With r²SCAN, we obtain for the cesium vanadium sulfide CsVS3 (space group No. 2) (remark: doubtful) a volume of 28.6 Å³ per atom. With r2SCAN+D3(BJ)-ATM+SOC, we obtain for a neutral indium monovacancy (13-fold site) in intermetallic In2Al (space group No. 70) (cell size N_atoms = 36) a density of states within about 0.4 eV of the Fermi level of 0.427 states/eV per atom. With r²SCAN, we obtain for the vanadium iridium carbide V2IrC (space group No. 194) a lattice constant a of 2.840 Å, a lattice constant c of 13.04 Å, a density of 11.16 g/cm³, a mean distance to the nearest neighbour of 2.167 Å and a shortest distance between two atoms of 1.995 Å. With DD-PBE0, we obtain for a neutral rhodium monovacancy in silver rhodium fluoride AgRhF4 (space group No. 14) (cell size N_atoms = 24) a calculated widest gap near the Fermi level of 0.640 eV, a calculated gap between filled and empty levels of 0.513 eV, a net spin moment of the cell of 1 μB and a largest spin moment on one atom of 0.704 μB. Calculations on the silver antimonide AgSb3 (space group No. 166) with r²SCAN yield a lattice constant a of 4.209 Å, a lattice constant c of 20.59 Å, a density of 7.465 g/cm³, a mean distance to the nearest neighbour of 2.933 Å and a shortest distance between two atoms of 2.889 Å. Calculations on intermetallic CoPt2Al4(10-11) surface (space group No. 166) (10.7 Å slab) with r2SCAN+rVV10 yield a density of states within about 0.2 eV of the Fermi level of 0.199 states/eV per atom. With EAM (force field), we obtain for intermetallic Ti3Fe2Pd (space group No. 123) a volume of 14.9 Å³ per atom. Calculations on Cs2TaBr2I4 (space group No. 12) with WC yield a density of states within about 0.4 eV of the Fermi level of 0.759 states/eV per atom. With r2SCAN+SOC, we obtain for intermetallic Ru5Pt4(001) surface (space group No. 139) (5.7 Å slab) a work function of 5.08 eV. Calculations on tungsten at the tantalum position (4-fold site) in Ta10Ge5Si (space group No. 22) (substituted fraction x = 1/20) with PBEsol yield a substitution energy of 0.86 eV. With PET-MAD-S 1.6 (machine-learned potential), we obtain for gallium at the tin position in tin indium oxide SnInO4 (space group No. 119) (substituted fraction x = 1/5) a substitution energy of 2.03 eV. Calculations on a neutral lithium monovacancy (site 3 of 3) in lithium uranium sulfide Li2US3 (space group No. 12) (relative to the pure elements, supercell of 36 atoms) with SevenNet-0 (machine-learned potential) yield a formation energy of 1.68 eV. Calculations on a neutral Sr interstitial in Ba5Sr4 (space group I4/mmm) (27-atom cell, Ba-rich) with r2SCAN+SOC (remark: doubtful: it includes the strain energy of another functional's geometry) yield a formation energy of 1.82 eV. With HISS, we obtain for the (100) surface of yttrium scandium germanide Y2ScGe2 (space group No. 127) (14.5 Å slab) a density of states within about 0.2 eV of the Fermi level of 0.509 states/eV per atom. With MS0, we obtain for a neutral Pt vacancy in TiPtS2Se2 (space group Pm) (24-atom cell, from the pure elements) (remark: doubtful: it includes the strain energy of another functional's geometry) a formation energy of 2.51 eV. With HSE06, we obtain for the lanthanum selenide LaSe2 (space group No. 14) a lattice constant a of 8.580 Å, a lattice constant b of 4.270 Å, a lattice constant c of 8.532 Å, a density of 6.308 g/cm³, a mean distance to the nearest neighbour of 2.822 Å and a β of the conventional cell of 90.26 °.